First-principles data

trigonal Au₂Sb₄Te₃ (P3̄m1, no. 164), wavelength: 633, thickness: 10
functional: GGA-PBEsol
b* value: 0.00
chroma: 0.00
fraction of incident solar radiation absorbed by a flat surface: 12 %
T_vis (daylight, 10 nm thick film): 17 %
width of the spectral range with hyperbolic behavior: 0.00 eV
polarised reflectance contrast ΔR at 633 nm: 4 points

Cs3In4Ga5 (I-4m2)
functional: r2SCAN with independent particles and r2SCAN's gap, where absorption reaches 1 per μm
remark: by direct transitions alone, 0.22 eV above the indirect gap
photon energy at which the absorption coefficient reaches 1 μm⁻¹: 0.45 eV

tetragonal magnesium gallium telluride MgGa₂Te₄ (I4̄, no. 82)
functional: a fit to the RPA's screening (on r2SCAN's bands)
range-separation parameter: 1.13 Å⁻¹

rhombohedral strontium gallium hydride SrGaH₅ (R3̄c, no. 167)
functional: HSE
calculated min. direct gap: 3.96 eV

tetragonal barium strontium titanium oxide BaSrTiO₄ (I4mm, no. 107)
functional: HSE
ΔEf: -3.11 eV/atom
experiment: BaSrTiO4 (phase not stated): formation enthalpy -2276.1 kJ/mol

rhombohedral potassium zinc tin arsenide KZn₄SnAs₂ (R3̄m, no. 166)
functional: phonons alone in PBEsol, at 300 K
electron λ_mfp(300 K): 8.2 nm

tetragonal scandium oxybromide (ScOBr) (P4/nmm, no. 129)
functional: r2SCAN, of the electrons alone, at long wavelengths
refractive index: 2.064
birefringence Δn: 0.286

cubic intermetallic IrSn₂ (Fm3̄m, no. 225)
functional: r2SCAN, for the best-conducting or the mean polarisation
lowest plasmon resonance energy (max-conductivity or avg. polarization): 16.45 eV

monoclinic NaSbI₄ (C2/m, no. 12)
functional: rev-vdW-DF2
average volume per atom: 38.9 A^3/atom

cubic Ba₃SbI₃ (Pm3̄m, no. 221)
functional: r2SCAN+rVV10
calculated band gap: 1.04 eV

monoclinic potassium hafnium selenide K₄Hf₃Se₁₄ (C2/c, no. 15)
functional: r2SCAN+rVV10
average volume per atom: 28.9 A^3/atom

monoclinic HfTi₂Se₂S₄ (Cm, no. 8)
functional: r2SCAN+D4
calculated Kane energy EP of the lowest direct interband transition: 0.10 eV